DFT results

Formula, Case, Functional, Smallest-magnitude principal value of the ¹³C hyperfine tensor [MHz], Intermediate-magnitude principal value of the ¹³C hyperfine tensor [MHz], Largest-magnitude principal component of the carbon-13 HFC tensor [MHz], Core spin-polarisation contribution to the ¹³C Fermi contact term [MHz]
cubic diamond (C), "Au substitutional (AuC), charge +1, spin 1, about C3v symmetry, nucleus: C with 4 C at 1.52 to 1.55 Å, 3.94 Å from the atom with the most spin, mean of 6 alike", HSE06, 14.3, 14.3, 21.0, -1.96